Calculated properties

Calculations on TiAuZn in P-3m1 (fixed TiRhZn cell) with PBEsol yield an electronic density of states near the Fermi level (within about 0.2 eV) of 0.519 states/eV per atom, a direction-averaged Drude plasma frequency of 4.191 eV, an unscreened plasma energy in the basal plane of 3.203 eV, a c-axis Drude plasma frequency of 5.672 eV, a product of resistivity and electron mean free path, averaged over directions of 12.99 10⁻¹⁶ Ω m² and a ρλ figure of merit for basal-plane transport of 19.60 10⁻¹⁶ Ω m².
Calculations on CaMgLuWO6 in Cm with MS-B86bl (remark: doubtful: the cell isn't fully relaxed) yield an electronic density of states near the Fermi level (within about 0.2 eV) of 0.522 states/eV per atom.
With rVV10+SOC, we obtain for CrAuSe4 in P2/m an electronic density of states near the Fermi level (within about 0.4 eV) of 0.233 states/eV per atom, a maximum site-projected spin moment of 2.844 Bohr magnetons and a largest magnitude of the atomic orbital moment μL of 0.009 Bohr magnetons.
With SevenNet-l3i5 (machine-learned potential), we obtain for CaMgAl2 in Fm-3m a volume of 21.5 Å^3/atom.
Calculations on orthorhombic cesium lead tribromide (+2.4% uniaxial deformation along [100]) with r2SCANh+SOC yield a calculated band gap Eg of 3.34 eV.
With AM05, we obtain for ScTiCu4ZnAl in P4/mmm a volume of 13.7 Å^3/atom.
Calculations on MgPd4Zn2Ga in P4/mmm with MACE-MPA-0 (machine-learned potential) yield a bulk modulus B of 111 GPa.
With TASK, we obtain for Ga3AlBP5 in R3m a calculated Eg^dir of 1.314 eV.
With LDA, we obtain for RhCdIn in Imma a volume of 20.0 Å^3/atom.
Calculations on Lu2SbTe in R3m with PET-MAD-S 1.6 (machine-learned potential) yield a bulk modulus B of 66 GPa.
Calculations on Na3TeF in Pm-3m (-2.4% (001) biaxial strain, out-of-plane dimension fixed) with r2SCAN yield a minimum optical phonon frequency ω_min at the Γ point (imaginary modes negative) of 121.3 cm-1.
Calculations on KGaPH in P3m1 with PBEsol yield a calculated Eg^dir of 1.846 eV.
With MACE-MPA-0 (machine-learned potential), we obtain for Na2CuAsSe4 in I-42m (remark: doubtful: the cell is unstable against strain in DFT) a G_VRH of 7.04 GPa, an isotropic Young's modulus in the Voigt–Reuss–Hill (VRH) scheme of 19.51 GPa, a c11 of 36.87 GPa, a c12 of 22.96 GPa, a c13 of 23.23 GPa and a c33 of 43.94 GPa.
Calculations on LaAuCdSb2 in P3m1 (fixed LaAuZnSb2 cell) with PET-MAD-S 1.6 (machine-learned potential) yield a minimum optical phonon frequency ω_min at the Γ point (imaginary modes negative) of 23.20 cm-1.
Calculations on TiMo2Pt in Ama2 with LAK yield an electronic density of states near the Fermi level (within about 0.2 eV) of 0.869 states/eV per atom.
Calculations on CdI2-type nickel dioxide with HSE06+D3 yield a unit cell dimension a of 2.761 angstrom, a calculated density of 4.978 g/cc, an average distance from each atom to its closest neighbor of 1.846 angstrom, a min. O–1NN distance of 1.846 angstrom and a first-shell O bond distance (max.) of 1.846 angstrom.
Calculations on digallium triselenide (Ga2Se3) in I41md ((001) plane strained biaxially by +2.4%) with LDA yield a strain energy Es of 7.013 meV per atom and a mean in-plane stress σ∥ (positive = tensile) of 1.650 GPa.
With rev-vdW-DF2, we obtain for MgRuCuSn in F-43m a minimum optical phonon frequency ω_min at the Γ point (imaginary modes negative) of 114.2 cm-1.
With LDA, we obtain for ZrIn3 in I4/mmm (+2.4% (001) biaxial strain, out-of-plane dimension fixed) an electronic density of states near the Fermi level (within about 0.2 eV) of 0.394 states/eV per atom, an average electron speed at the Fermi level of 5.814 10⁵ m/s, a strain energy Es of 15.61 meV per atom and a mean in-plane stress σ∥ (positive = tensile) of 5.156 GPa.
With PBEsol, we obtain for InNiSb in F-43m an E_f of -0.18 eV atom⁻¹.
Calculations on Os2O5 in C2/m with MACE-MPA-0 (machine-learned potential) yield a minimum optical phonon frequency ω_min at the Γ point (imaginary modes negative) of 113.1 cm-1.
With HSE06, we obtain for CdHgS2 in P3m1 (3 + 3 superlattice) a calculated band gap Eg of 0.86 eV.
Calculations on ZrPd2P2 in P-3m1 with r2SCAN yield a phonon resistivity ρph perpendicular to c at room temperature of 25.41 uOhm cm, a ρph(300 K) along c of 21.43 uOhm cm, a λ of 0.638 and an electron mean free path λ (300 K) of 4.047 nm.
With MACE-MPA-0 (machine-learned potential), we obtain for BaCa2Zn2 in Cmmm (remark: doubtful: it relaxed to a cell whose proportions differ from the given one's by over 8%) a G_VRH of 10.40 GPa, an isotropic Young's modulus in the Voigt–Reuss–Hill (VRH) scheme of 26.41 GPa, a VRH Poisson's ratio of 0.270, a longitudinal sound velocity vl (polycrystalline) of 3.069 km/s, a transverse wave speed cT in a polycrystalline solid of 1.723 km/s and an elastic-constant Debye temperature TD of 177.9 K.